First-principles data

amorphous InGaZnO4, O atom (neighbours Zn at 1.96 Å (which has 5 O), In at 2.04 Å (5 O), In at 2.13 Å (6 O)), defect-free, quenched sample 1, rearranged to a lower form, 1 eV broadening, energy scale calibrated to ZnO's measured peak by LAK with a full core hole on r²SCAN geometries (remark: such values missed their lab check; a learned potential made the glass) -> E_onset (O K-edge, σ = 0.25 Mb) 531.54 eV, O K-edge absorption centroid position in the 528–548 eV window 538.18 eV, O K-edge NEXAFS peak position (1st of 2) 534.5 eV, hν at the 2nd of 2 O K-edge absorption maxima 538.6 eV